Relaxed structures from a DFT study of one impact of a neutral 5 eV F atom on Si(100)-(2×1), with one F on each dimer atom; incident along the normal, aimed at a point 0.1 Å from the highest Si atom, on a line that passes 0.59 Å from F 1.5 Å above the top and 0.10 Å from Si at the top

They can include metastable forms, forms that only their symmetry keeps from distorting, and reference structures, such as a clean host or a free molecule. Many lattices were held, and may come from another functional. Learned potentials proposed many of the starting structures, and made any amorphous part.

A slab after an impact (17 F, 32 H and 144 Si atoms, net moment 1 μB), relaxed in r2SCAN with the first 64 atoms held:
193
Lattice="10.8715 10.8715 0 -10.8715 10.8715 0 0 0 27.2" pbc="T T F"
H 0.805 0.805 2.004
H 1.912 1.912 2.004
H -1.914 3.522 2
H 3.523 3.523 2.004
H -0.804 4.632 2
H 4.63 4.63 2.004
H -4.63 6.241 2.004
H 0.804 6.24 2
H 6.241 6.241 2.004
H -3.523 7.348 2.004
H 1.914 7.35 2
H 7.348 7.348 2.004
H -7.35 8.957 2
H -1.912 8.959 2.004
H 3.522 8.957 2
H 8.959 8.959 2.004
H -6.24 10.068 2
H -0.806 10.066 2.004
H 4.632 10.068 2
H 10.066 10.066 2.004
H -4.632 11.675 2
H 0.805 11.677 2.004
H 6.24 11.675 2
H -3.522 12.786 2
H 1.912 12.784 2.004
H 7.35 12.786 2
H -1.914 14.393 2
H 3.523 14.395 2.004
H -0.804 15.503 2
H 4.63 15.502 2.004
H 0.804 17.111 2
H 1.914 18.221 2
Si 0 0 2.927
Si -2.718 2.718 2.927
Si 2.718 2.718 2.927
Si -5.436 5.436 2.927
Si 0 5.436 2.927
Si 5.436 5.436 2.927
Si -8.154 8.154 2.927
Si -2.718 8.154 2.927
Si 2.718 8.154 2.927
Si 8.154 8.154 2.927
Si -5.436 10.872 2.927
Si 0 10.872 2.927
Si 5.436 10.872 2.927
Si -2.718 13.589 2.927
Si 2.718 13.589 2.927
Si 0 16.307 2.927
Si -1.359 1.359 4.286
Si -4.077 4.077 4.286
Si 1.359 4.077 4.286
Si -6.795 6.795 4.286
Si -1.359 6.795 4.286
Si 4.077 6.795 4.286
Si -9.513 9.513 4.286
Si -4.077 9.513 4.286
Si 1.359 9.513 4.286
Si 6.795 9.513 4.286
Si -6.795 12.231 4.286
Si -1.359 12.231 4.286
Si 4.077 12.231 4.286
Si -4.077 14.948 4.286
Si 1.359 14.948 4.286
Si -1.359 17.666 4.286
Si -2.716 5.432 5.63
Si -5.434 8.152 5.649
Si 0.002 8.151 5.63
Si 5.437 8.153 5.649
Si -8.153 10.869 5.63
Si -2.717 10.869 5.65
Si 2.719 10.868 5.631
Si 8.154 10.87 5.649
Si -5.435 13.587 5.63
Si 0.002 13.591 5.646
Si 5.439 13.586 5.631
Si -2.72 16.308 5.633
Si 2.716 16.305 5.646
Si -0.001 19.027 5.633
Si 0.001 2.716 5.65
Si 2.72 5.433 5.651
Si -1.371 4.083 6.998
Si -4.066 6.777 6.995
Si 1.35 6.803 6.997
Si -6.807 9.52 6.995
Si -1.348 9.496 6.995
Si 4.067 9.518 6.998
Si -9.502 12.213 6.997
Si -4.089 12.237 6.996
Si 1.371 12.22 6.99
Si 6.788 12.237 6.998
Si -6.782 14.931 6.999
Si 4.082 14.93 6.989
Si -1.368 14.958 6.993
Si -4.07 17.653 7.002
Si 1.345 17.671 6.993
Si -1.35 20.375 7.002
Si 0.024 10.852 8.339
Si -2.732 13.604 8.344
Si 5.449 16.275 8.339
Si 2.697 19.033 8.345
Si -2.732 2.73 8.36
Si -0.021 5.451 8.351
Si -2.694 8.121 8.353
Si 2.7 8.166 8.357
Si -10.85 10.851 8.364
Si -5.455 10.883 8.355
Si 5.415 10.888 8.352
Si -8.125 13.552 8.353
Si 2.739 13.56 8.352
Si -5.421 16.283 8.362
Si -0.021 16.323 8.354
Si -2.693 18.997 8.358
Si 1.361 4.064 9.627
Si -4.079 9.496 9.639
Si 6.792 9.505 9.634
Si -1.362 12.217 9.63
Si 1.353 14.935 9.635
Si 4.073 17.65 9.63
Si -1.344 1.365 9.669
Si 4.06 6.775 9.664
Si -1.358 6.783 9.78
Si 1.365 9.525 9.76
Si -6.793 12.215 9.787
Si 4.075 12.221 9.781
Si -4.062 14.943 9.766
Si 6.774 14.932 9.76
Si -1.358 17.657 9.787
Si 1.356 20.359 9.769
Si 0.032 2.735 11.001
Si 2.689 5.399 10.993
Si -5.439 8.129 10.96
Si 5.431 8.147 10.965
Si -2.717 10.856 10.96
Si 8.151 10.862 10.966
Si -0.008 13.575 10.96
Si 2.713 16.292 10.959
Si -2.745 5.413 11.138
Si 0.009 8.172 11.137
Si -5.409 13.582 11.146
Si -8.156 10.827 11.155
Si 2.716 10.866 11.168
Si 5.431 13.578 11.168
Si -2.717 16.296 11.172
Si 0.006 19.009 11.177
Si 1.3 1.359 12.426
Si -1.341 4.015 12.419
Si 4.063 4.129 12.415
Si -4.135 6.82 12.424
Si 1.411 6.767 12.414
Si 6.739 6.842 12.43
Si -6.737 9.427 12.438
Si -1.41 9.549 12.426
Si 4.132 9.456 12.434
Si 9.451 9.55 12.432
Si -4.025 12.152 12.431
Si 6.842 12.161 12.435
Si 1.294 12.27 12.43
Si -1.311 14.875 12.436
Si 4.013 14.985 12.429
Si 1.418 17.59 12.442
Si 4.938 5.94 13.637
Si 3.225 7.65 13.63
Si -3.211 8.619 13.612
Si 7.645 8.643 13.628
Si -4.914 10.325 13.616
Si 5.939 10.354 13.632
Si -0.513 11.355 13.626
Si 10.353 11.351 13.635
Si -2.223 13.063 13.626
Si 8.648 13.067 13.629
Si 2.204 14.073 13.624
Si 0.497 15.782 13.629
Si 4.944 16.772 13.636
Si 3.228 18.492 13.645
Si 0.021 5.408 13.704
Si -8.06 13.493 13.691
F -6.993 12.432 14.255
F -0.936 6.372 14.58
F 2.153 3.285 14.984
F 8.009 8.248 15.144
F -2.884 8.269 15.145
F -0.15 10.973 15.146
F -2.602 13.424 15.147
F 2.569 13.687 15.143
F 5.367 16.329 15.124
F 5.308 5.558 15.155
F 2.855 8.014 15.153
F -5.211 10.608 15.167
F 5.567 10.714 15.156
F 10.715 10.965 15.154
F 8.285 13.424 15.155
F 0.117 16.139 15.151
F 2.813 18.875 15.151
